First-principles data

crystal & symmetry & case & functional & result & measured \\
\hline
TaNb₃Pd₂Si₄ & #8 & - & r2SCAN meta-GGA & density 8.600 g/cm3; ⟨d_NN⟩ 2.483 Å; lattice constant a 8.578 Å; lattice parameter b 5.217 Å; unit-cell parameter c 7.540 Å; conventional unit cell angle β 116.1 degrees & - \\
NaBiPb₂O₆ & #12 & - & HSE06 hybrid DFT & density 7.273 g/cm3; ⟨d_NN⟩ 2.122 Å; lattice constant a 11.32 Å; lattice parameter b 5.815 Å; unit-cell parameter c 5.655 Å; conventional unit cell angle β 114.5 degrees & - \\
silver bismuth telluride (AgBiTe₂) & #166 & relaxed from R-3m & GGA-PBEsol & density 8.486 g/cm3; ⟨d_NN⟩ 2.992 Å; lattice constant a 4.341 Å; unit-cell parameter c 20.58 Å; smallest separation between any bismuth atom and another atom 3.135 Å & AgBiTe2 (phase not stated): density 8.14 g/cm³ (X-ray density) \\
Ag₂FeCuBi₂O₈ & #81 & - & GGA-PBEsol & density 7.184 g/cm3; ⟨d_NN⟩ 1.950 Å; lattice constant a 5.587 Å; average Bi-site bond length (4 nearest neighbors) 2.296 Å & - \\
Zn₄GeSTe₄ & #107 & - & GGA-PBEsol & density 6.339 g/cm3; ⟨d_NN⟩ 2.607 Å; lattice constant a 3.881 Å; unit-cell parameter c 30.49 Å; average Zn-site bond length (6 nearest neighbors) 2.881 Å & - \\
AuSnBi & #8 & - & GGA-PBEsol & density 10.96 g/cm3; ⟨d_NN⟩ 2.892 Å; lattice constant a 8.139 Å; lattice parameter b 4.862 Å; unit-cell parameter c 4.765 Å; conventional unit cell angle β 122.5 degrees & - \\
MnAuZn6 & P4/mmm & spins alternating (110) planes & GGA-PBEsol & density 9.567 g/cm3; ⟨d_NN⟩ 2.658 Å & - \\
ScAsS2 & C2/c & - & r2SCAN meta-GGA & density 3.456 g/cm3; ⟨d_NN⟩ 2.509 Å; lattice constant a 15.82 Å; lattice parameter b 3.628 Å; unit-cell parameter c 6.217 Å; conventional unit cell angle β 97.68 degrees & - \\